Calculated properties

Task: estimate the rev-vdW-DF2 result for subsurface interstitial F under the Co/Si-terminated CoSi2(110) surface (the most weakly bound atom of an adsorbed layer of 4.9 F atoms/nm² (4 per cell), with the others left on the surface, most stable site 2.15 to 4.3 Å deep) (remark: metastable, as a structure with another adatom moved lies lower).
Answer: F height above the topmost atoms of the clean surface -2.73 angstrom, d_min(F–Si) 1.81 angstrom, d_min(F–Co) 2.06 angstrom, distance from F to its nearest F neighbor in the adlayer 5.13 angstrom and Bader effective charge of F -0.94 e

Task: estimate the LAK on r2SCAN+rVV10 geometries result for 2H-MoS2 (space group P63/mmc) doped with 2.3×10²¹ cm⁻³ zirconium occupying 12.5% of the molybdenum sites (bulk layered crystal, periodic array of neutral dopants, at the undoped r2SCAN+rVV10 lattice, no spin-orbit coupling) (remark: not checked against measurements; one dopant per cell can't show mixed charge states).
Answer: number of delocalised holes introduced per dopant 2

Q: What does DFT-PBEsol give for an antimony-for-selenium substitution (Sb(Se)) in zinc selenide (ZnSe) (charge -1)?
A: The antimony–zinc distance for the 4 closest zinc neighbors is 2.50 angstrom and the Sb–Zn bond-stretching force constant (4 nearest Zn neighbours) is 7.1 eV/Å².

Q: What does PBEsol ΔSCF on r2SCAN+rVV10 geometries give for a Si atom (in a molecule with no bond to the surface; bonded to O and 3 C) of intact adsorbed SiMe3(OMe) on (2×2)-O_hcp/Ru(0001) at θ_O = 0.25 (coverage 0.99 per nm²) (remark: not checked against measurements; the hole is probably overscreened in this small cell)?
A: The core-level Si 2p3/2 binding-energy shift (relative to Si bonded to O and 3 C in gaseous SiMe3(OMe), after adding the adsorbate-free surface's work function) is -0.12 eV.

Q: What does hybrid DFT (HSE06) give for an aluminum-for-hafnium substitution adjacent to a scandium-for-hafnium substitution (Al(Hf)–Sc(Hf)) in ordered Hf0.5Zr0.5O2 (space group #7) (polar orthorhombic phase, Hf and Zr in alternate (001) planes, charge -1, spin 1/2, about C1 symmetry, nucleus: Hf with 7 O at 2.05 to 2.25 Å, 3.65 Å from the atom with the most spin) (remark: this charge is never the stable one; the isotropic part lacks core polarization)?
A: The Hf-177 isotropic HFCC is -6.31 MHz and the axial part (A∥ − A_iso)/2 of the ¹⁷⁷Hf hyperfine tensor is 0.25 MHz.

Task: estimate the PBE0-D3(BJ)/SMD//B3LYP-D4 result for the reaction of Si(NHSiH3)2(OH)-NHSiH3 (cluster model of silicon nitride) with H2O2 in water that cleaves the Si-N bond of the cluster while leaving the O-O bond of H2O2 intact (3 further explicit waters, etchant at 1 mol/L, associative path) (remark: this method missed its lab check; ωB97M-V's Si-N barriers are far below those from measured etch rates).
Answer: largest free energy barrier at 25 °C measured from the reactants or any preceding minimum 92.8 kJ/mol and per-bond log10 TST rate (rate in s⁻¹) for 1 M etchant at T = 25 °C -3.5

Task: estimate the r2SCAN+rVV10 result for the etch step (*N)2TiF2 + HF(g) + H2O(g) → (*N)TiF3 + *NH + H2O(g) (HF breaking the Ti-N back bond, with H2O as the proton's relay; once the site has reacted with 1 HF; Ti in place of the reacting Si atom; the site also has a dative bond to *NH2) on β-Si3N4(0001) with 6.0 NH2 and 6.0 NH per nm² (1.50 nm² cell).
Answer: change in zero-point energy from the adsorbed state to the transition state -0.06 eV, ΔZPE‡ (separated reactants → TS) 0.08 eV and ZPE correction to the reaction energy (separated reactants → separated products) 0.13 eV

Q: What does PBEsol on rescaled r2SCAN geometries give for an added argon atom in amorphous Ti35Al15N50 (in one cell, at the highest saddle of the easiest endless path, with nearby atoms Ti 2.32, N 2.44, Al 2.51, N 2.52, N 2.57, Ti 2.59, Al 2.61 Å away, without zero-point energy) (remark: not checked against measurements; a cell of the glass isn't fully settled; the settled glass's own saddles weren't calculated, which makes the barrier unsure; an unconverged hop may be higher; for H in metallic glasses such barriers are mostly above the measured ones; a learned potential made the glass)?
A: The permeation barrier per Ar atom with respect to Ar gas is 6.75 eV.

Task: estimate the r2SCAN ΔSCF result for a beryllium-for-gallium substitution adjacent to a sulfur-for-oxygen substitution (Be(Ga)–S(O)) in monoclinic gallium oxide (charge +3, on the O site with 4 Ga at 1.87 to 2.07 Å and the Ga site with 6 O at 1.94 to 2.07 Å, atom: Be with 3 O at 1.58 to 1.65 Å and 1 S at 2.12 Å, part of the defect) (remark: such values missed their lab check, which had only other elements).
Answer: Be 1s core-level binding energy shift relative to substitutional Be on the Ga site in charge state -1 1.69 eV

Q: What does DFT (r2SCAN) give for a vacancy of O next to a vacancy of Y in cubic Y2O3 (space group Ia-3) (charge -3, on the Y site with 6 O at 2.28 Å) (remark: such values missed their lab check)?
A: The O 1s BE(defective) − BE(pristine), initial state only, single atom, higher-valued of 2 kinds of site at 3.8 Å from the defect centre is -0.63 eV.

Q: What does ωB97M-V/SMD//B3LYP-D4 give for the aqueous reaction between the NH2O⁻ anion and Si(SiH3)2(OH)-H (a cluster analogue of silicon) that breaks the Si–H bond (3 further explicit waters, etchant at 1 mol/L, associative path) (remark: this method missed its lab check)?
A: The relative Gibbs energy of the pre-reactive complex (25 °C, separated reactants as zero) is -19.6 kJ/mol, the ΔG‡(TS1) vs. separated reactants (Si–O formation + H transfer, 25 °C) is 8.9 kJ/mol, the G(adduct intermediate) − G(separated reactants) at 25 °C is -15.1 kJ/mol, the G_rel of TS2 (Si-H scission, 2 H transfers, T = 25 °C, isolated reactants as zero) is 34.3 kJ/mol and the Gibbs free energy of the product complex relative to the separated reactants at 25 °C is -88.0 kJ/mol.

Q: What does HSE06 ΔSCF on r2SCAN+rVV10 geometries give for a C atom (bonded to H and 2 C, and to Ge of the surface) of intact adsorbed RuCp2 on bare Ge(100) slab with p(2×2) dimer buckling (coverage 0.78 per nm²) (remark: not checked against measurements; partly dissociated, with a bond stretched by over 18%)?
A: The core-level C 1s binding-energy shift (relative to C bonded to H, 2 C and Ru in gaseous RuCp2) is -1.17 eV.

Task: estimate the ωB97M-V/SMD//B3LYP-D4 result for the second transition state in the aqueous oxidation of the Si-C bond of Si(OSiH3)2(OH)-CH3 (a cluster model of a low-k organosilicate) by peracetic acid (3 further explicit waters, etchant at 1 mol/L, multistep oxidation; at this point: C-O forms, Si-C breaks, O-O breaks and 3 H transfers) (remark: probably too high, as this functional overestimates saddles with a long O-O bond).
Answer: Wiberg index of the scissile Si–C bond to the leaving group 0.50, central Si atomic charge (IAO) 1.82 e and intrinsic atomic orbital (IAO) charge of the departing carbon -0.77 e

Q: What does DD-PBE0 on r2SCAN geometries give for Mo_i in amorphous ZrO2 (charge +4, Fermi level at mid-gap, mean over cells' lowest sites) (remark: not checked against measurements; a learned potential made the glass)?
A: The solution energy relative to a free Mo atom is -6.54 eV.

Task: estimate the TASK on r2SCAN+rVV10 geometries result for V-substituted 2H-MoTe2 (P63/mmc, 4.17% of Mo replaced, N_V = 5.4×10²⁰ cm⁻³) (bulk layered crystal, periodic array of neutral dopants, at the undoped r2SCAN+rVV10 lattice, no spin-orbit coupling) (remark: the same calculation in HSE06 missed its lab check; the mass is rough, as the band is strongly mixed; the sampled k-points may miss some valleys).
Answer: hole optical mass 1.42 m_0 and unscreened plasma frequency 0.724 eV

Task: estimate the HSE06 on r2SCAN geometries result for an O atom (of a hydroxyl; neighbours In at 2.18 Å (which has 4 O), In at 2.23 Å (6 O), In at 2.32 Å (7 O); H at 0.980 Å; 0.98 Å from the defect) at interstitial H (charge -1; as a hydroxyl; nearest metals In at 2.6 Å, In at 2.8 Å, In at 2.8 Å, In at 2.8 Å and Ga at 2.8 Å) in non-crystalline In-Ga oxide of metal composition In:Ga = 2:1 (remark: such values missed their lab check; a learned potential made the glass; metals trap two of the electrons, and in HSE06 such forms are almost never as stable as charge +1; includes a lasting rearrangement of the glass).
Answer: ¹⁷O QCC (C_Q) -5.78 MHz and quadrupolar asymmetry 0.62

Task: estimate the harmonic transition-state theory on optB88-vdW//rev-vdW-DF2 result for the reaction Ni(CH2CHCH2)(Cp)* → Ni(cyclo[CCHCHCHCH])(CH2CHCH2)* + H* on Ni-terminated δ-Ni2Si(100) (axes b < a < c) precovered with 1.9 CH2CHCH2 per nm² (1.05 nm² cell) (remark: the same calculation in rev-vdW-DF2 missed its lab check on clean surfaces' barriers; the layer rearranges into a higher form than its reference, and a lower one may exist; an adsorbate's ring lies on the surface, and has nearly left its metal; the barrier may be too high, as the path starts above the reactants' lowest state; may be too fast, as any rise to the separated fragments isn't counted).
Answer: log10(kf/s⁻¹) at 200 °C 2.1, log10(kf/s⁻¹) at 300 °C 4.1 and log10(kf/s⁻¹) at 400 °C 5.6

Q: What does PBEsol + Kubo-Greenwood give for Zn randomly substituted for Al in scandium trialuminide (Al3Sc) (space group #221) (12.0 per 100 lattice sites, or 16% of the Al sites, atoms at rest, averaged over directions)?
A: The ρ0 is 12.2 micro-ohm cm and the residual electrical resistivity normalized by defect concentration is 1.0 μΩ cm per % of sites.

Q: What does G0W0@ωB97X-D3(BJ)//ωB97X-D3(BJ) give for gaseous AsH2 (name: arsenic dihydride) (remark: not checked against measurements)?
A: The ionisation energy of occupied level 1, counted from the highest, degenerate levels grouped is 9.4 eV, the ionisation energy of occupied level 2, counted from the highest, degenerate levels grouped is 10.9 eV, the ionisation energy of occupied level 3, counted from the highest, degenerate levels grouped is 11.4 eV, the ionisation energy of occupied level 4, counted from the highest, degenerate levels grouped is 13.1 eV, the ionisation energy of occupied level 5, counted from the highest, degenerate levels grouped is 19.6 eV and the ionisation energy of occupied level 6, counted from the highest, degenerate levels grouped is 20.6 eV.

Task: estimate the ωB97M-V/C-PCM//B3LYP-D4 result for the aqueous cleavage of the Si-O bond of Si(OH)3-OAs(OH)2 (a cluster model of arsenic-doped oxide) by water (helped by NH3) (3 further explicit waters, etchant at 1 mol/L, an alternative to the lowest path found, associative path) (remark: this method missed its lab check).
Answer: largest free energy barrier at 25 °C measured from the reactants or any preceding minimum 59.4 kJ/mol

Q: What does DFT-PBEsol give for a single Mg adatom at a close-packed step of Cu(100) (remark: the same calculation in r2SCAN+rVV10 missed its lab check on barriers)?
A: The energy barrier for adatom hops across the upper terrace is 0.302 eV, the ledge diffusion barrier, hopping at the foot of the step is 0.199 eV, the E_hop for descent over the step (from the upper edge) is 0.553 eV, the excess energy of the hop-down transition state over the terrace-hop transition state is 0.382 eV, the descent saddle-point energy for the exchange mechanism, relative to the upper-edge adsorption site is 0.651 eV and the Ehrlich–Schwoebel barrier for exchange (step-descent saddle energy minus terrace saddle energy) is 0.479 eV.

Task: estimate the rev-vdW-DF2 result for an adlayer of ZrCp on Al-terminated D023-ZrAl3(110) (1.47 nm² cell).
Answer: work function Φ at 2.7 nm⁻² 4.02 eV, mean Bader charge per adsorbate at 2.7 per nm² 0.60 e, work function Φ at 3.4 nm⁻² 3.93 eV, mean Bader charge per adsorbate at 3.4 per nm² 0.53 e, work function Φ at 4.1 nm⁻² 2.99 eV and mean Bader charge per adsorbate at 4.1 per nm² 0.37 e

Task: estimate the PBEsol on HSE06 geometries result for a manganese-for-gallium substitution adjacent to a native nitrogen interstitial (Mn(Ga)–N(i)) in gallium nitride (GaN) (charge 0, spin 5/2, about C1 symmetry, nucleus: Ga with 4 N at 1.91 to 1.98 Å, 3.36 Å from the atom with the most spin) (remark: a state with opposed spins is lower; not HSE06's ground state).
Answer: ⁶⁹Ga quadrupolar coupling constant CQ 38.6 MHz and spin density integrated over the atom's Voronoi cell 0.037 electrons

Task: estimate the DFT (r2SCAN) result for vacancy-assisted magnesium migration in zirconium nitride (ZrN) (space group #225) (on Zr's site, paired with a vacancy of Zr) (remark: not checked against measurements).
Answer: solute–vacancy binding enthalpy at 0 K (positive when the pair is bound) 0.05 eV